Q: What does r²SCAN give for a (100)-oriented surface of gold tin antimonide (Au3SnSb2) in I4/mmm, tetragonal (6.0 Å film)?
A: The N(E) within ~0.2 eV of EF is 0.532 states/eV per atom.

Q: What does vdW-DF3-opt1 give for the (101) surface of La2NiAl4Ge2 in I4/mmm (16.6 Å film)?
A: The N(E) within ~0.2 eV of EF is 0.464 states/eV per atom.

Q: What does HSE give for a (11-20)-oriented surface of calcium niobium oxide (CaNbO3) in R3c, rhombohedral (8.3 Å film)?
A: The N(E) within ~0.2 eV of EF is 0.236 states/eV per atom.

Task: estimate the GGA-PBEsol result for a (11-20)-oriented surface of niobium gold carbide (Nb2AuC) in R3m, rhombohedral (9.4 Å film).
Answer: N(E) within ~0.2 eV of EF 0.600 states/eV per atom

Task: estimate the GGA-PBEsol result for a (110)-oriented surface of Zr-Ru compound Zr5Ru in P4/mmm, tetragonal (4.6 Å film).
Answer: N(E) within ~0.2 eV of EF 1.248 states/eV per atom

Task: estimate the mBEEF result for a (001)-oriented slab of Sc-Ga-Al compound ScGaAl (about 8 Å thick (on the ordered crystal's own axes), with In for the outermost Ga).
Answer: N(E) within ~0.2 eV of EF 0.519 states/eV per atom

Q: What does HSE03 give for the (10-10) surface of NiSn3 in P63/m (12.2 Å film)?
A: The N(E) within ~0.2 eV of EF is 0.357 states/eV per atom.

Q: What does r²SCAN give for the Ti-Pt-Zn compound Ti5PtZn2 in I4/mmm, tetragonal?
A: The N(E) within ~0.2 eV of EF is 1.074 states/eV per atom.

Task: estimate the HSE result for a (100)-oriented surface of Zr-Au compound ZrAu in P4/nmm, tetragonal (12.3 Å film).
Answer: N(E) within ~0.2 eV of EF 0.517 states/eV per atom

Q: What does HSE give for a (10-10)-oriented surface of Ca-La-Ga compound Ca2LaGa6 in P6/mmm, hexagonal (19.1 Å film)?
A: The N(E) within ~0.2 eV of EF is 0.534 states/eV per atom.

Q: What does HSE give for a (100)-oriented surface of yttrium scandium silicide (YScSi) in I4/mmm, tetragonal (6.3 Å film)?
A: The N(E) within ~0.2 eV of EF is 0.879 states/eV per atom.

Task: estimate the rVV10 result for a (001)-oriented surface of titanium zinc nitride (Ti2ZnN) in Cmcm, orthorhombic (6.2 Å film).
Answer: N(E) within ~0.2 eV of EF 0.785 states/eV per atom

Task: estimate the r2SCAN+SOC result for a (100)-oriented surface of Sc-Ru-Al compound Sc2Ru3Al in Cmmm, orthorhombic (8.7 Å film) (remark: doubtful).
Answer: N(E) within ~0.2 eV of EF 0.841 states/eV per atom

Task: estimate the HSE result for a (110)-oriented surface of Sc-Pd-Cu compound Sc2PdCu2 in I4/mmm, tetragonal (11.6 Å film).
Answer: N(E) within ~0.2 eV of EF 0.470 states/eV per atom

Q: What does HISS give for a (110)-oriented slab of Ru-Ir compound RuIr8 (about 12 Å thick ({100} on the underlying cubic axes), with Ni for the outermost Ir)?
A: The N(E) within ~0.2 eV of EF is 0.711 states/eV per atom.

Q: What does HSE give for a (100)-oriented slab of zirconium aluminum silicide (Zr2AlSi2) (about 8 Å thick (on the ordered crystal's own axes), with Ga for the outermost Al)?
A: The N(E) within ~0.2 eV of EF is 0.386 states/eV per atom.

Q: What does DFT-LDA give for the Ti-Mo compound Ti4Mo3 in Cm, monoclinic?
A: The N(E) within ~0.2 eV of EF is 1.190 states/eV per atom.

Task: estimate the r²SCAN result for a (11-20)-oriented surface of Pd-Ni-In-Bi compound PdNiIn2Bi in P3m1, trigonal (6.7 Å film).
Answer: N(E) within ~0.2 eV of EF 0.499 states/eV per atom

Q: What does GGA-PBEsol give for a (111)-oriented surface of Yb-Pb compound YbPb3 in Pm-3m, cubic (8.3 Å film) (remark: doubtful)?
A: The N(E) within ~0.2 eV of EF is 0.889 states/eV per atom.

Task: estimate the r²SCAN result for a (010)-oriented surface of Ce-Ni-Sn compound Ce2Ni2Sn in Immm, orthorhombic (5.8 Å film).
Answer: N(E) within ~0.2 eV of EF 1.171 states/eV per atom, spin polarization near EF 44.98 % and maximum atom-resolved spin moment 0.839 μ_B

Task: estimate the r²SCAN result for a (0001)-oriented surface of Pd-Zn-Al compound Pd3Zn2Al2 in R-3m, rhombohedral (13.6 Å film).
Answer: N(E) within ~0.2 eV of EF 0.328 states/eV per atom

Q: What does r²SCAN give for lithium osmium oxide (Li3OsO4) in C2/m, monoclinic (remark: not the ground state)?
A: The N(E) within ~0.2 eV of EF is 0.251 states/eV per atom, the spin polarization near EF is 69.51 % and the maximum atom-resolved spin moment is 1.222 μ_B.

Q: What does r²SCAN give for the Ba-Ir-In compound BaIrIn2 in R3m, rhombohedral?
A: The N(E) within ~0.2 eV of EF is 0.551 states/eV per atom and the average Fermi velocity is 4.254 10⁵ m/s.

Task: estimate the optB88-vdW result for a (110)-oriented surface of hafnium vanadium carbide (Hf2VC3) in I4/mmm, tetragonal (9.0 Å film).
Answer: N(E) within ~0.2 eV of EF 0.304 states/eV per atom